Simulation summary

[DFT (r2SCAN)] AlRuO3 (space group R32): magnetic moment = 0.00 μB/atom
[r2SCAN+U] Nd3Cu2Hf(PO4)(SO4)3(TeO3)4 (space group P1) (remark: 4f moments left out): magnetic moment = 0.00 μB/atom
[r2SCAN+rVV10] Bi2MoO5Cl2 (space group C2/m): magnetic moment = 0.00 μB/atom
[DFT (r2SCAN)] BiSbO3 (space group P21): magnetic moment = 0.00 μB/atom
[r2SCAN+rVV10] KY2ThSb2Te2 (space group R3m): magnetic moment = 0.00 μB/atom
[DFT (r2SCAN)] Cs2La4IrSi11 (space group P-6m2): magnetic moment = 0.00 μB/atom
[r2SCAN+rVV10] orthorhombic molybdenum ditelluride: magnetic moment = 0.00 μB/atom
[DFT (r2SCAN)] Cu2MgSiO4 (space group Pmn21): magnetic moment = 0.00 μB/atom
[r2SCAN+rVV10] Sr3Bi4O9 (space group P21/m): magnetic moment = 0.00 μB/atom
[r2SCAN+D4] TaSe2 (space group Pmma): magnetic moment = 0.00 μB/atom
[r2SCAN+rVV10] Zn15SnTe16 (space group I-43m): magnetic moment = 0.00 μB/atom
[DFT (r2SCAN)] WCr (space group Pm-3m) (remark: the magnetic order is undecided): magnetic moment = 0.03 μB/atom
[DFT (r2SCAN)] Gd16Si7O36(AsO4) (space group P1) (remark: the magnetic order is undecided): magnetic moment = 0.23 μB/atom
[DFT (r2SCAN)] zinc silicate-III: magnetic moment = 0.00 μB/atom
[r2SCAN+rVV10] K7Ga9S16 (space group P-1): magnetic moment = 0.00 μB/atom
[DFT (r2SCAN)] Ti2Ru2Pt2Al (space group I4/mmm): magnetic moment = 0.00 μB/atom
[DFT (r2SCAN)] cobalt (space group Fm-3m): magnetic moment = 1.84 μB/atom [observed: saturation moment per atom 1.7 μB (close-packed cubic)]
[DFT (r2SCAN)] CaPbAlTaO6 (space group R3): magnetic moment = 0.00 μB/atom
[DFT (r2SCAN)] Ti4Pb2C3 (space group P-3m1): magnetic moment = 0.00 μB/atom
[DFT (r2SCAN)] In2GaAs3 (space group I-4m2): magnetic moment = 0.00 μB/atom
[DFT (r2SCAN)] ruthenium(IV) oxide (space group P42/mnm): magnetic moment = 0.00 μB/atom
[DFT (r2SCAN)] Pb2GeO6 (space group P42/mnm): magnetic moment = 0.00 μB/atom
[DFT (r2SCAN)] NaSm2IrO6 (space group P21/c) (remark: 4f moments left out; the magnetic order is undecided): magnetic moment = 0.20 μB/atom
[r2SCAN+U] CuMn2AlO6 (space group C2/c): magnetic moment = 0.00 μB/atom
[DFT (r2SCAN)] Li6Co7 (space group P6/m): magnetic moment = 0.94 μB/atom
[DFT (r2SCAN)] V2O5 (space group P42/mbc): magnetic moment = 0.00 μB/atom
[DFT (r2SCAN)] Sr3SiO4S (space group Pnma): magnetic moment = 0.00 μB/atom
[DFT-PBEsol] Ti12Ga4Sn3C8 (space group R3m): magnetic moment = 0.00 μB/atom
[DFT (r2SCAN)] K31Ga11Te12 (space group P3): magnetic moment = 0.00 μB/atom
[DFT (r2SCAN)] Hf2Ta3C5 (space group C2/m): magnetic moment = 0.00 μB/atom
[HSEsol] ordered GeSe0.8S0.2 (space group C2/m): magnetic moment = 0.00 μB/atom
[DFT (r2SCAN)] Fe7Cu2 (space group Fmmm) (remark: the magnetic order is undecided): magnetic moment = 0.00 μB/atom